a single Mo adatom on monolayer MoS2 under 1.5% of biaxial tension / r²SCAN+rVV10 (remark: the adatom is metastable, as it's lower once it enters or rearranges the surface) / nearest S neighbor distance at the minimum-energy binding site 2.27 Å / adatom height at the lowest-energy site, relative to the outermost atom of the clean surface 1.24 Å / Bader charge at the most stable site 0.92 e / adatom spin moment magnitude (Hirshfeld) at the preferred adsorption site 2.91 μB
a single Ti adatom on monolayer 1T-HfS2 / r²SCAN+rVV10 (remark: may depend on the cell and k-mesh) / closest S separation at the diffusion saddle point (lowest-barrier hop) 2.35 Å / height above the topmost atom of the clean surface at the saddle point of the lowest-barrier hop 1.22 Å / Bader charge at the saddle point for the most favorable hop 1.21 e / magnitude of the Hirshfeld atomic spin population N↑ − N↓ of the adatom at the easiest hop's saddle point 2.06 μB